Computed values

Q: What does r²SCAN give for a neutral vacancy on the O sublattice (V_O) (site 3 of 3) in CaMoO5Si [#15] (32-site supercell)?
A: The maximum local spin moment is 0.991 Bohr magnetons.

Q: What does HSE give for a BaCaSb(100) slab [#129] (12.3 Å thick film)?
A: The electron work function is 2.69 eV.

Q: What does AM05 give for a Ga substitutional on Pb (Ga_Pb) in alpha-lead dioxide [#60] (1/8 substitution) (remark: doubtful: it includes the strain energy of another functional's geometry)?
A: The substitutional energy is -0.14 eV.

Q: What does MS-B86bl give for Ge substituting for P in BaHfP2O8 [C2/m] (1 in 6) (remark: doubtful: it includes the strain energy of another functional's geometry)?
A: The substitutional energy is 4.83 eV.

Q: What does PET-OMat-S (machine-learned potential) give for a neutral vacancy on the Sc sublattice (V_Sc) in AuMgSc2 [#123] (32-atom supercell, referenced to the pure elements)?
A: The formation energy E_f is 1.38 eV.

Task: estimate the r²SCAN result for a S substitutional on N (S_N) (site 1 of 3) in N3Nb2Zr [#187] (1/24 substitution).
Answer: unit-cell parameter a 3.045 Å, lattice parameter c 16.88 Å, doped-site bond distance d_avg, averaged over the 6 nearest neighbours 2.383 Å and ΔV_atom/V_atom 2.011 %

Q: What does r²SCAN give for a GaGe2Pd8(001) slab [#71] (17.4 Å thick film)?
A: The electron work function is 4.86 eV.

Q: What does r²SCAN give for CuMoO4-III [P-1] (remark: not the ground state)?
A: The maximum local spin moment is 0.686 Bohr magnetons.

Q: What does r²SCAN give for CuIn5Ni6 [#187]?
A: The unit-cell parameter a is 5.163 Å and the lattice parameter c is 8.497 Å.

Q: What does r²SCAN give for a HgSSn(11-20) slab [#156] (7.9 Å thick film)?
A: The conduction band minimum below the vacuum level is 3.61 eV.

Task: estimate the rVV10 result for an ultrathin sheet of Sb2SeTe2 [#2] (1L).
Answer: conduction band minimum below the vacuum level 4.69 eV

Task: estimate the GGA-PBEsol result for TaNbAsP [Cm].
Answer: E_form -0.87 eV atom⁻¹

Task: estimate the r²SCAN result for L21 Ag2DyIn.
Answer: magnetic moment per atom 1.21 Bohr magnetons per atom

Q: What does PET-OMat-S (machine-learned potential) give for a neutral vacancy on the In sublattice (V_In) in Ba5InSi2 [#140] (32-atom supercell, referenced to the pure elements)?
A: The formation energy E_f is 0.97 eV.

Q: What does PET-OMat-S (machine-learned potential) give for Al12Si [#204]?
A: The E_form is 0.09 eV atom⁻¹.

Task: estimate the LDA result for Fe5Ge3 [#229].
Answer: magnetic moment per atom 0.48 Bohr magnetons per atom
Experimentally, Fe5Ge3 (B8_2, P63/mmc) has a saturation moment per atom of 1 μB (0 K).

Q: What does r2SCAN+D3(BJ) give for N substituting for O (site 2 of 3) in AgInSe2O8 [C2/m] (1 in 32) (remark: doubtful)?
A: The calculated widest band gap in the vicinity of the Fermi level is 0.816 eV.

Task: estimate the rev-vdW-DF2 result for FGaSe [#58].
Answer: mean atomic volume 19.6 Å³ per atom

Task: estimate the PET-OMat-S (machine-learned potential) result for a Li substitutional on Mg (Li_Mg) in InMgScZn [#216] (1/8 substitution).
Answer: substitutional energy -0.47 eV

Task: estimate the GGA-PBEsol result for a neutral interstitial N atom (N_i) in Si2Ti3 [#127] (30-site supercell).
Answer: electronic density of states near the Fermi level (within about 0.4 eV) 0.627 states/eV per atom

Q: What does AM05 give for an AuScSn(10-10) slab [#186] (11.8 Å thick film)?
A: The electronic density of states near the Fermi level (within about 0.2 eV) is 0.443 states/eV per atom.

Task: estimate the r²SCAN result for Co4Fe3 [#139].
Answer: magnetic moment per atom 2.25 Bohr magnetons per atom

Q: What does HISS give for a Zn substitutional on Co (Zn_Co) (site 1 of 3) in Co4IrRu2Ti [#12] (1/16 substitution)?
A: The DOS spin polarization near E_F is 13.40 % and the maximum local spin moment is 2.040 Bohr magnetons.

Q: What does r²SCAN give for a Ti substitutional on Cr (Ti_Cr) in Ag2CrPd9 [#123] (1/4 substitution) (remark: not the ground state; doubtful: it includes the strain energy of another functional's geometry)?
A: The substitutional energy is -0.41 eV.

Q: What does BEEF-vdW give for GeIn5S2Se2 [#12]?
A: The electronic density of states near the Fermi level (within about 0.4 eV) is 0.265 states/eV per atom.

Task: estimate the GGA-PBEsol result for Ba2LaO8RuSrZn [#38] (remark: doubtful).
Answer: average electron effective mass 2.37 m_0

Task: estimate the r²SCAN result for YAlCO [R-3m].
Answer: E_form -1.89 eV atom⁻¹

Q: What does GGA-PBEsol give for a GeNiRuSi(100) slab [#4] (9.3 Å thick film)?
A: The electron work function is 4.42 eV.

Task: estimate the HSE result for a Pd2Sc3(100) slab [#127] (3.6 Å thick film) (remark: doubtful: it includes the strain energy of another functional's geometry).
Answer: surface energy 1.48 J/m2

Q: What does mBEEF give for H3I6Sc2Y [#8] (remark: doubtful)?
A: The average electron effective mass is 1.48 m_0.

Q: What does r²SCAN give for Fe3Ni4Pt [#166]?
A: The unit-cell parameter a is 5.110 Å and the lattice parameter c is 12.56 Å.

Task: estimate the r²SCAN result for InRh4Se8 [#119].
Answer: unit-cell parameter a 7.496 Å and lattice parameter c 10.61 Å